First-principles data

| Compound | Symmetry | System | Method | Remark | Result |
|---|---|---|---|---|---|
| AgAu3In | #2 | - | DFT (PBEsol) | - | volume 18.8 A^3/atom |
| lithium hexafluoroantimonate | #225 | - | HSE06 hybrid DFT | - | theoretical band-gap energy 7.46 eV |
| CaAg2GeS4 | #121 | - | r2SCAN meta-GGA | - | formation enthalpy -0.82 eV atom⁻¹ |
| PbVO2H | #123 | - | rSCAN | doubtful: it includes the strain energy of another functional's geometry | formation enthalpy -1.41 eV atom⁻¹ |
| Ba6Mo2N6O | #148 | - | r2SCAN meta-GGA | - | bulk modulus B 54 GPa |
| W4CuAgGa2 | #6 | +3% biaxial strain in the (001) plane | r2SCAN meta-GGA | - | electronic DOS in a window of about ±0.2 eV centered on the Fermi energy 0.376 states/eV per atom; E_strain 24.43 meV/atom; ⟨σ∥⟩ (tension positive) 8.305 GPa |
| BaSrMgS2I2 | Cmmm | - | DFT (PBEsol) | - | relative energy E_rel (reference: I4mm ordering) -0.366 meV/atom |
| ordered In0.125Ga0.875Se0.875S0.125 | #156 | +1% biaxial strain in the (0001) plane | PET-OMAD-S+D3(BJ) (machine-learned potential) | - | E_strain 1.600 meV/atom; ⟨σ∥⟩ (tension positive) 1.089 GPa |
| Ga4In3P5As2 | #160 | -1.5% biaxial strain in the (0001) plane | PET-MAD-S 1.6 (machine-learned potential) | - | E_strain 4.897 meV/atom; ⟨σ∥⟩ (tension positive) -2.296 GPa |
| BaEuAg2Cu2Ge4 | #21 | - | HSE06 hybrid DFT | - | magnetization M 0.70 μ_B/atom |
| Zr3Ni4Zn2 | #12 | - | MACE-MPA-0 (machine-learned potential) | - | lowest zone-center optical phonon frequency (negative if imaginary) 51.80 cm-1 |
| copper germanium sulfide | #44 | +1.5% biaxial strain in the (100) plane | r2SCAN meta-GGA | - | longest Ge bond length in the first coordination shell 2.361 Å; out-of-plane strain ε⊥ for the (100) orientation -1.296 % |
| YScAu2Cd2 | #123 | -1.5% biaxial strain in the (110) plane | r2SCAN meta-GGA | - | volume 20.6 A^3/atom |
| Cu3AgZn2Si2Te8 | #5 | +1% biaxial strain in the (010) plane | DFT-LDA | doubtful: the gap is so narrow that the bands may be crossed or inverted | theoretical min. direct gap 0.021 eV |
| ordered Al0.5Ga0.5Se | #8 | on the lattice of AlGaTe2 | PBEsol0 | - | theoretical min. direct gap 1.706 eV |
| Cu6TaVTe8 | #115 | +3% biaxial strain in the (110) plane, other dimensions held | r2SCAN meta-GGA | - | harmonic mean of the directional hole effective masses 0.463 m_0; E_strain 10.42 meV/atom; ⟨σ∥⟩ (tension positive) 2.114 GPa |